{"compound": "NiPt2SnSb2", "space_group": "P63/mmc", "method": "r²SCAN", "net magnetization [μ_B/atom]": 0.00}
{"compound": "hcp xenon", "space_group": "P63/mmc", "method": "rev-vdW-DF2", "net magnetization [μ_B/atom]": 0.00}
{"compound": "AgAl2Br8", "space_group": "C2/m", "method": "r2SCAN+rVV10", "net magnetization [μ_B/atom]": 0.00}
{"compound": "Na2ThI4Cl2", "space_group": "P42/mnm", "method": "r2SCAN+rVV10", "net magnetization [μ_B/atom]": 0.00}
{"compound": "MnPt3", "space_group": "I4/mmm", "method": "r²SCAN", "net magnetization [μ_B/atom]": 0.00, "experiment": "MnPt3 (Cu3Au type, Pm-3m): saturation moment per atom 1.03 μB (77 K)"}
{"compound": "Na2PtCuSn2", "space_group": "P21/c", "method": "r²SCAN", "net magnetization [μ_B/atom]": 0.00}
{"compound": "Cr5Si2O12", "space_group": "P-1", "method": "r2SCAN+U+rVV10", "net magnetization [μ_B/atom]": 0.00}
{"compound": "PtTi35N36", "space_group": "P4/mmm", "method": "r²SCAN", "net magnetization [μ_B/atom]": 0.00}
{"compound": "MgRhCd", "space_group": "Cmcm", "method": "DFT-LDA", "net magnetization [μ_B/atom]": 0.00}
{"compound": "Ni2CuZn2Pb", "space_group": "P4/nmm", "method": "r²SCAN", "net magnetization [μ_B/atom]": 0.00}
{"compound": "TiRe4N3", "space_group": "P-6m2", "method": "r²SCAN", "net magnetization [μ_B/atom]": 0.00}
{"compound": "Mg5Hf13N16", "space_group": "P2/m", "method": "r²SCAN", "net magnetization [μ_B/atom]": 0.00}
{"compound": "MnU2N4", "space_group": "I4/mmm", "method": "r²SCAN", "remark": "the magnetic order is undecided", "net magnetization [μ_B/atom]": 0.00}
{"compound": "ThGeTe", "space_group": "Imm2", "method": "r²SCAN", "net magnetization [μ_B/atom]": 0.00}
{"compound": "HfNi4Cu", "space_group": "P63mc", "method": "r²SCAN", "remark": "the magnetic order is undecided", "net magnetization [μ_B/atom]": 0.15}
{"compound": "Ba2MnWO8", "space_group": "I-4", "method": "r²SCAN", "remark": "the magnetic order is undecided", "net magnetization [μ_B/atom]": 0.08}